Simulation summary

Ti2WRu6Al3 (space group P-3m1), Ag substituting for Ti, 1 in 6 by r2SCAN meta-GGA → lattice constant a 4.300 Å, lattice constant c 10.51 Å, mean distance from the doped site to its 14 nearest neighbours 2.817 Å, change in volume per atom 0.242 %